1. a-InGaZnO4, O atom (bonded to 1 In, 1 Ga and 1 Zn; to 1 In, 1 Ga and 2 Zn without the defect; 3.64 Å from the defect) at interstitial H (charge -1; as a hydroxyl; nearest metals Ga at 2.6 Å, Zn at 2.6 Å, Zn at 2.7 Å, In at 3.0 Å and Ga at 3.2 Å): HSE06 on r²SCAN geometries (remark: such values missed their lab check; a learned potential made the glass; it may ionize in a larger cell; metals trap two of the electrons, and in HSE06 such forms are almost never as stable as charge +1; includes a lasting rearrangement of the glass) ¹⁷O quadrupolar coupling constant C_Q 5.17 MHz